DFT results

| crystal | symmetry | case | functional | remark | result |
|---|---|---|---|---|---|
| α-gallium nitride | - | pair made of gallium-site boron and a native nitrogen interstitial, defect charge 0, Cs point symmetry | HSE06 at r2SCAN's lattice | - | N–N bond length at the defect 1.351 Å; minimum B-N bond distance at the defect site 1.500 Å |
| wurtzite AlN | P63mc | Si on Al's site next to interstitial N, charge 0, Cs symmetry | RPBE at r2SCAN's lattice | - | N–N bond length at the defect 1.481 Å; minimum Si-N bond distance at the defect site 1.661 Å |
| amorphous HfO2 with a surface fluorine density of 6.7 nm⁻² | - | N atom (bonded to N) of intact adsorbed N2, θ = 0.84 nm⁻² | r2SCAN+rVV10 | one small patch, and a learned potential made the glass; the surface is metastable, as it has a lower form | N–N bond length 1.09 Å; height relative to the topmost heavy atom of the surface before adsorption 0.9 Å |
| bare Co(0001) slab | - | N atom (bonded to N and O, and to Co of the surface) of intact adsorbed N2O, θ = 1.19 nm⁻² | r2SCAN+rVV10 | at best metastable, as a reacted form is lower | N–N bond length 1.30 Å; length of the N–O bond 1.37 Å; adsorbate–substrate bond distance d(N–Co) 2.09 Å; height relative to the topmost heavy atom of the surface before adsorption 2.0 Å |
| cubic Y2O3 | Ia-3 | N on O's site next to N on O's site, charge +2, C2 symmetry | PBEsol at r2SCAN's lattice | - | N–N bond length at the defect 1.276 Å |